First-principles data

- bare silicon (001) surface with a 2×1 reconstruction, band of the scissor of SiH2 bonded to two Ge (one mode per cell) at the reacting site after the step SiH2(g) → SiH2* (at the two atoms of one dimer (bare Ge and bare Ge)), computational cell 2.4 nm² in area: r2SCAN+rVV10 (remark: the product may have lower forms) ν̃_harm 882 cm-1, harmonic vibrational frequency upon H-to-D isotopic substitution 643 cm-1